Computed values

With DFT-r2SCAN, we obtain for the Mo-Pd-Cu compound Mo₂Pd₈Cu (space group C2/m) (remark: metallic, and in good metals electrons carry most of the heat) a bulk over shear modulus of 2.65, a longitudinal sound speed of 5.12 km/s, a transverse sound speed of 2.57 km/s, a mean sound speed of 2.88 km/s, a Debye temperature of 350 K and a minimum lattice thermal conductivity of 0.95 W/(m K).